Computed values

According to rev-vdW-DF2, a 5-layer stack of WS2 in AbA CaC BcB CaC AcA stacking (bottom-up stacking notation, uppercase anions) (remark: not checked against measurements) has a change in average atomic-site electrostatic potential from layer 1 to layer 2 (numbered from the bottom up) of 68.9 mV, a change in average atomic-site electrostatic potential from layer 2 to layer 3 (numbered from the bottom up) of 60.9 mV, a change in average atomic-site electrostatic potential from layer 3 to layer 4 (numbered from the bottom up) of -61.0 mV and a change in average atomic-site electrostatic potential from layer 4 to layer 5 (numbered from the bottom up) of -8.8 mV.

According to harmonic transition-state theory on RPBE//rev-vdW-DF2, the reaction Al(Me-amd)(CH3)* → Al(Me-amd)* + CH3* on Ru(10-11) (Me-amd: N,N'-dimethylacetamidinate) has a log10(k_f/s⁻¹) at 200 °C of 2.2, a log10(k_f/s⁻¹) at 300 °C of 3.8, a log10(k_f/s⁻¹) at 400 °C of 4.8 and a log10 of the backward rate constant in site⁻¹ s⁻¹ at 300 °C and unit coverages of 5.5.

At the r2SCAN + transition-state theory with r2SCAN vibrations level, the Si vacancy on Si-terminated MnP-type IrSi(011) (ideal cut, lowest-energy termination) (remark: this method missed its lab check on pure metals' adatoms; the perfect crystal would probably distort at 0 K; a lower path may exist; the crystal distorts easily, so it may depend on the cell) shows a decimal logarithm of the defect diffusivity in cm²/s for surface migration along [100] at 300 °C of -23.6.

At the HSE06-D3(BJ)//r2SCAN+rVV10 with a ωB97M-V cluster correction level, the reaction Cl* + H* → HCl(g) (recombinative desorption) at two neighbouring rebonded atoms at a step's foot (Ge-Cl and Ge-H) on otherwise Cl-terminated Si(001)-(2×1) with rebonded SB steps (4.73 nm² surface cell) (remark: r2SCAN+rVV10 missed its lab check on barriers; a state with two lone dangling bonds may have a lower, spin-polarized form; the saddle may be that of another motion) shows a forward activation energy of 1.95 eV and a reverse barrier height with respect to the products in their adsorbed state of 0.06 eV.

According to r2SCAN+rVV10, a free-standing (100) film of 6 cation layers cut from β (C2/m) Ga2O3 (indexed on a 12.2 × 3.0 × 5.8 Å cell, 2×1 cell, with 1 × (O replaced by 2 Cl) on each face per 35 Å² cell) (remark: not checked against measurements) has a surface stress f along the 6.08 Å cell axis (f > 0 for tension) of -0.59 N/m, a surface stress perpendicular to the 6.08 Å cell edge (tensile positive) of -1.23 N/m and an absolute off-diagonal component of the surface stress tensor, with one axis along the 6.08 Å cell edge of 0.00 N/m.

At the r2SCAN+rVV10 level, a Ga atom (in C2H6Ga; bonded to 2 C, and to 2 Ni of the surface) of reacted GaMe3 (split into C2H6Ga (on Ni) and CH3 (on Al and Ni)) on bare NiAl (110) substrate (surface concentration Γ = 1.08 nm⁻²) (remark: other products may be lower) shows a bond length d(Ga-C) of 2.00 angstrom, a length of the shortest bond from gallium to surface nickel of 2.51 angstrom, a maximum Ga–Ni bond distance to the substrate of 2.54 angstrom and a height above the topmost non-hydrogen atom of the adsorbate-free surface of 2.0 angstrom.

At the r2SCAN-D4//ωB97X-D3(BJ) level, gaseous Si5H12 (name: neopentasilane) (remark: this method's mean absolute error is over its lab check's limit) shows a vertical ionization energy of 9.40 eV.

At the r2SCAN + SOC level, beta1-Mg3In (geometry optimized at the r²SCAN level) shows a Fermi velocity averaged over the Fermi surface of 9.43 ×10⁵ m/s.

According to rev-vdW-DF2, iodine abstraction from adsorbed Al(CH3CH(CH2)CH3)3I by the aluminum/scandium-terminated (111) face of Al3Sc to leave Al(CH3CH(CH2)CH3)3 and I on the surface (remark: this method puts whole depositions too far uphill; an adsorbate has partly split) has a reaction energy for separately adsorbed reactants and products of -0.41 eV.

At the r2SCAN with HSE06 band edges level, a phosphorus dopant on a zirconium site (P_{Zr}) in tetragonal ZrSiO4 (space group #141) (remark: such peaks were too low in GaN; this method missed its lab check on levels) shows a photoluminescence peak energy for radiative recombination of a conduction-band electron with the defect in charge state +1 of 1.38 eV.

According to detailed balance with unit sticking on r2SCAN+rVV10//rev-vdW-DF2, N2 adsorbed on Si-terminated ZrSi2(021) (axes c < a < b) (remark: the same calculation in rev-vdW-DF2 missed its lab check on binding energies) has a log10 of the rate constant for desorption in s⁻¹ at 200 °C of 12.0, a log10 of the rate constant for desorption in s⁻¹ at 300 °C of 12.5 and a log10 of the rate constant for desorption in s⁻¹ at 400 °C of 12.9.

According to transition-state theory on r2SCAN+rVV10, the reaction O-H* + Zr(NEtMe)4 → O-Zr(NEtMe)3* + HNEtMe (first ligand exchange) on hydroxylated α-Al2O3(0001) with 15.3 bridging OH/nm² (1.37 nm² surface cell) (remark: this method missed its lab check on barriers) has a log10 k (s⁻¹) for barrier crossing from the adsorbed state, 100 °C of 7.2, a log10 k (s⁻¹) for barrier crossing from the adsorbed state, 200 °C of 8.3, a log10 k (s⁻¹) for barrier crossing from the adsorbed state, 300 °C of 9.0 and a log10 k (s⁻¹) for barrier crossing from the adsorbed state, 400 °C of 9.6.

According to scalar-relativistic r2SCAN, an isolated pair of neutral Be and Cl atoms (lowest electronic state found, the interaction energy over the bare nuclei's repulsion) (remark: not checked against measurements) has a screening function at an interatomic distance of 0.7 Å of 0.0601, a screening function at an interatomic distance of 0.8 Å of 0.0458, a screening function at an interatomic distance of 0.9 Å of 0.0334, a screening function at an interatomic distance of 1 Å of 0.0224, a screening function at an interatomic distance of 1.1 Å of 0.0135 and a screening function at an interatomic distance of 1.2 Å of 0.00662.

At the RPBE level, tetragonal ZrNi2Si2 (space group #139) (remark: not checked against measurements) shows a total EPC strength λ of 0.287, a transport e-ph coupling strength in the a direction, λ_tr,a of 0.311, a λ_tr along the c axis of 0.322 and a logarithmic average phonon frequency ω_log of 20.3 meV.

According to rev-vdW-DF2 with spin-orbit coupling, an antiparallel bilayer of SnS2 in AbC AcB stacking (under a vertical pressure of 8 GPa, sites lettered from the bottom, anions in capitals) (remark: not checked against measurements) has an average electrostatic potential at the top-layer atoms relative to the bottom-layer atoms of 97.6 mV.

At the HSE06-D3(BJ)//r2SCAN+rVV10 level, the etch step *Mg + *OH + HBr(g) → *Mg-Br + H2O(g) (HBr turning OH into H2O; once the site has reacted with 1 HBr) on adsorbate-free MgO(100) (1.41 nm² surface cell) shows a calculated E_g of the thin slab before reaction, surface states included of 4.47 eV, a slab valence band maximum (VBM) including surface states, relative to vacuum, before reaction of -6.67 eV, a lowest unoccupied orbital energy of the initial slab on the absolute vacuum scale of -2.19 eV, a calculated E_gap (thin slab, incl. surface states, TS) of 4.32 eV, a calculated thin-slab band gap including surface states after the reaction step and removal of any gaseous product of 3.77 eV and a highest occupied eigenvalue of the reacted slab, referenced to the vacuum level, with no gas-phase products present of -6.27 eV.

According to ωB97M-V without VV10//ωB97X-D3(BJ), gaseous CoO(OH) (name: hydroxooxocobalt) has a total dipole moment of 2.15 D.

At the optB88-vdW//rev-vdW-DF2 level, the reaction AlH2(EtCp)* → AlH(EtCp)* + H* on Al-terminated RuAl(100) (remark: the same calculation in rev-vdW-DF2 missed its lab check) shows a forward barrier E_a,fwd, referenced to the adsorbed reactant of 0.92 eV and a transition-state level on the energy profile, with the gas-phase reactant as zero of -1.74 eV.

According to r2SCAN + T-matrix and Boltzmann transport, S on C's site in C (space group Fd-3m) (neutral) (remark: this method missed its lab check) has a κ_L at 300 K with 1 × 10¹⁷ defects/cm³ of 2310 W/(m K), a lattice thermal conductivity at 300 K for a defect concentration of 1 × 10¹⁸ cm⁻³ of 2100 W/(m K), a κ_L at 300 K with 1 × 10¹⁹ defects/cm³ of 1300 W/(m K) and a κ_ph (T = 300 K, N_def = 1 × 10²⁰ cm⁻³) of 465 W/(m K).

At the RPBE on r2SCAN+rVV10 geometries level, single Li atom on free-standing monolayer 1H-WS2 with a V_WS3 vacancy complex (one W and three neighbouring S, cut from the upper face) (remark: not checked against measurements; leaving the opening costs more) shows a permeation barrier through the sheet from the upper side, relative to the adsorption site where the atom lands of 0.20 eV and an activation energy for passing through the sheet from below, starting from the landing site of 0.26 eV.

At the r2SCAN+rVV10 with HSE06 band edges level, a chromium dopant on a cadmium site (Cr_{Cd}) in wurtzite CdS (remark: this method missed its lab check) shows a highest thermodynamically stable charge state of 2 e and a lowest stable net charge of 0.00 e.

According to DFT (PBEsol), P21/c ZrO2 with N substituting on 3.12% of anion sites, charge-balanced by O vacancies at 1.56% site concentration (in-plane lattice fixed to that of the (001)-oriented polar phase under -2% biaxial strain, own lowest-energy orientation, Zr32O61N2 supercell) (remark: not checked against measurements) has a short lattice constant of the pseudocubic cell of 4.953 angstrom, an intermediate pseudocubic lattice constant of 5.146 angstrom and a maximum pseudocubic lattice parameter of 5.383 angstrom.

According to r2SCAN meta-GGA, a vacant carbon site neighboring a boron dopant on a silicon site (Va_{C}–B_{Si}) in 4H-SiC (4H polytype, charge state +1, C_3v symmetry) has an average B–C bond length over 3 bonds to the defect B of 1.639 angstrom and a total spin magnetic moment of 0 μB.

According to LC-ωPBE-D3(BJ)/SMD//B3LYP-D4 with no outer waters, the aqueous conversion of [Ce(C2O4)2(H2O)4]⁻ (dodecahedral, doublet, ligand bound by 4 carboxyl O) to [Ce(C2O4)2(H2O)2]⁻ (trigonal prismatic, doublet, ligand bound by 4 carboxyl O) (balanced by liquid water; ligand, in any protonation state: oxalate) (remark: not checked against measurements) has a standard Gibbs free energy change at 25 °C of -1.2 kJ mol⁻¹.

According to r2SCAN meta-GGA, polar orthorhombic ZrO2 with Ge substituting for 6.25% of the cations (epitaxial constraint: polar phase (111), biaxial strain +2%, orientation of lowest energy for this phase, 1 SQS, Zr30Ge2O64) (remark: not checked against measurements; the polar phase is strongly distorted; the best-oriented polar phase is strongly distorted) has an energy above the polar Pca2_1 film of 0.0 meV per formula unit.

According to DD-r2SCAN, a nitrogen interstitial defect (N_{i}) in alpha-quartz SiO2 (space group #154) (M_tot = 0 μ_B at q = +1, M_tot = 1 μ_B at q = 0) (remark: a lower electronic state was found) has a (0/1+) level relative to the valence band maximum of 3.75 eV and a (0/1+) level's depth below the conduction band minimum of 6.83 eV.

At the DFT (PBEsol) level, the band of the N-H stretch of hydrogen-bonded NH bonded to two Si (9 modes per cell) on β-Si3N4(0001) with 6.0 OH and 6.0 NH per nm² (1.5 nm² cell) shows an average bond length for the stretching mode of 1.038 angstrom.

According to r2SCAN meta-GGA, an O atom (bonded to 1 In, 2 Ga and 1 Zn; 3.78 Å from the defect) at an O vacancy holding two H (charge 0; as two H on metals; the missing O was bonded to 2 In and 1 Zn; nearest metals In at 2.0 Å, Zn at 2.3 Å, In at 2.4 Å, Ga at 2.8 Å and Ga at 3.4 Å) in amorphous phase of In-Ga-Zn-O with 3:2:1 cation stoichiometry (remark: not checked against measurements; a learned potential made the glass; with the core hole its sign may differ) has an O 1s XPS binding energy shift (initial-state approximation) referenced to the mean of all O sites in the defect-free film of 0.65 eV and an initial-state O 1s core-level binding energy shift relative to the same atom in the defect-free structure of 0.12 eV.

At the r2SCAN-D4//ωB97X-D3(BJ) level, the gas-phase dissociative electron attachment e⁻ + InMeBr → InBr⁻ + CH3 (remark: not checked against measurements) shows a thermochemical threshold at 0 K of -0.05 eV.

According to DFT-LDA, Hf0.5Zr0.5O2 (polar orthorhombic Pca2₁) doped with Y on 6.25% of the cation sublattice and charge-balanced by vacancies on 1.56% of O sites ((001) epitaxial film, biaxial strain of 0%, alloy modelled by one Hf15Zr15Y2O63 SQS, spatially uniform switching by oxygen transit through the metal planes, via Pbcm) (remark: not checked against measurements) has an energy barrier for polarization reversal of 149.6 meV per formula unit, a ΔE(reversed − initial), same dopant site occupancy of 3.0 meV per formula unit and a P_s = ΔP/2 along the c axis of 66.6 μC/cm².

According to transition-state theory on r2SCAN+rVV10, methoxo(methyl)bis(methylcyclopentadienyl)hafnium adsorbed on a full inhibitor layer of butanethiol (bound by BuSH + OH* → C4H9S* + H2O; 3.3 per nm²), less one molecule per cell, on amorphous HfO2 with 6.7 OH per 100 Å² of surface (1.19 nm² supercell) (remark: not checked against measurements; one patch of a glass that a learned potential made; with estimated vibrations) has an Arrhenius E_des for intact molecular desorption at 250 °C of 0.79 eV, a log10 of the pre-exponential for desorption of the adsorbed molecule without reaction, in s⁻¹, at 250 °C of 18.8, a lg(k_des/s⁻¹), molecular desorption, T = 150 °C of 9.3, a lg(k_des/s⁻¹), molecular desorption, T = 250 °C of 11.1 and a lg(k_des/s⁻¹), molecular desorption, T = 350 °C of 12.3.

At the r2SCAN meta-GGA level, Al in place of Si at the CoSi(001) (B20) / TiN(111) (Ti-terminated) coincidence interface (one solute per 1.15 nm² of interface, lattice-matched at 6:15 surface cells with a 0° twist, mismatch strain of 1.5% and -2.4% taken up by TiN) (remark: not checked against measurements; an idealized interface, with no sites tried inside the TiN; the host has moments that may be an artifact; the interface was relaxed in a higher electronic state; the conductor would break within itself first) shows an impurity segregation energy to the cleaved TiN face from substitutional solution in bulk CoSi (negative favours segregation) of 2.27 eV.